formula, symmetry, system, theory, remark, result
barium platinum phosphide (BaPt2P), I4_1/amd, +4.5% biaxial strain in the (110) plane, r²SCAN, -, mean atomic volume 26.9 A^3/atom
Tl4CdHgSi2Se8, P-42m, -, GW (G0W0 from r²SCAN), doubtful, k at 589 nm 0.025
Lu-Ni-Ga-Al compound LuNi4Ga2Al, R-3m, -1% biaxial strain in the (10-10) plane, GGA-PBEsol, -, mean atomic volume 13.4 A^3/atom
PbBi2Te2Se2, P2/m, +1.5% uniaxial strain along [100], rev-vdW-DF2, doubtful: the gap is so narrow that the bands may be inverted, hole effective mass m_h* harmonically averaged over directions 0.138 m0
GeSe2, Fdd2, +1.8% shear strain between [100] and [010], GGA-PBEsol, -, electron effective mass m* 1.01 m0
sodium holmium oxide (NaHoO2), R-3m, -, LDA, -, theoretical band-gap energy 0.00 eV
Ga7N2P5, I-4m2, -, r²SCAN, -, mean atomic volume 17.4 A^3/atom
BaZnPb2, I4/mmm, -, MACE-MPA-0 (machine-learned potential), -, stiffness matrix element C44 14.63 GPa; isotropic Poisson ratio (VRH) 0.313; longitudinal sound velocity v_l (polycrystalline) 2.332 km/s; transverse wave speed c_T in a polycrystalline solid 1.217 km/s; Debye temperature derived from elastic moduli 128.8 K
K2CdTiO4, I-4, +3.38% shear strain between [001] and [110], MACE-MPA-0+D3(BJ) (machine-learned potential), -, strain energy per atom 1.514 meV atom⁻¹; stress in shear 0.802 GPa
hafnium zirconium oxide (Hf3ZrO8), P-4m2, -3% biaxial strain in the (110) plane, GW (G0W0 from PBE), -, "theoretical direct gap E_g,dir 5.771 eV"
Li2CdGeS4, I-42m, -, GGA-PBEsol, -, bulk modulus 44 GPa
Nb-Mo-Co-Al compound Nb3MoCo3Al, P-6m2, -, GGA-PBEsol, -, mean atomic volume 14.2 A^3/atom
Rb2HgSnSe4, I-42m, -, GGA-PBEsol, -, low-frequency dielectric constant 10.5
CrNi3Se2S2, Cmm2, -, r²SCAN, -, mean atomic volume 18.3 A^3/atom
rubidium cobalt hydride (Rb3CoH6), Fm-3m, -, LDA, -, electron effective mass m* 0.67 m0
C10H6Br2N2O4, P-1, at 1 GPa, HSE06+D3, -, unit-cell edge length a 4.902 angstrom; unit-cell parameter b 5.820 angstrom; c lattice constant 10.31 angstrom; mass per unit volume 2.228 g cm⁻³; avg. NN distance r_NN 1.223 angstrom; minimum first-shell distance around O 1.023 angstrom
scandium indium gallium nitride (Sc2In2GaN5), R3m, at 10 GPa, GGA-PBEsol, doubtful, hole effective mass m_h* harmonically averaged over directions 0.439 m0
cesium osmium fluoride (CsOsF6), R-3m, -0.5% uniaxial strain along [1-100], HSE, -, magnetic moment 0.38 μ_B/atom
Zr3V2C3N2, I4/mmm, -, HSE, -, formation enthalpy -1.05 eV per atom
PSe2, C2, -, rev-vdW-DF2, doubtful: it relaxed to a cell whose proportions differ from the given one's by over 8%, hole effective mass m_h* harmonically averaged over directions 0.590 m0
Rb2KNF6, Fm-3m, -, GGA-PBEsol, without LO-TO splitting, maximum zone-center phonon frequency (no LO-TO splitting) 482 cm⁻¹
Sc5SbTe4, Immm, -, r²SCAN, -, mean atomic volume 25.5 A^3/atom
cesium lithium chromium hydride (Cs2LiCrH6), P-3m1, on the lattice of Rb2LiCrH6, HSE, -, magnetic moment 0.30 μ_B/atom
yttrium manganese gallium boride (Y2Mn2Ga2B), C2/m, -, r²SCAN, -, mass per unit volume 6.239 g cm⁻³; avg. NN distance r_NN 2.287 angstrom; unit-cell edge length a 10.43 angstrom; unit-cell parameter b 3.752 angstrom; c lattice constant 7.099 angstrom; lattice parameter β (conventional cell) 123.0 deg